Task: estimate the r2SCAN result for AlFe3Mn (P2_1/c, No. 14).
Answer: shear modulus of elasticity 69.0 GPa, tensile modulus 174 GPa, Poisson's ratio 0.26, ρ 6.58 g/cm^3, hydrostatic bulk modulus 123 GPa and A^U 2.9

Task: estimate the r²SCAN+U result for Cr3AlLi4O8 (P-1, No. 2).
Answer: electron m* at 10° relative to the c axis 4.2 m0, CB effective mass m_e* at 10° from the a* direction 5.7 m0 and effective electron mass at 7° to the b* axis 29 m0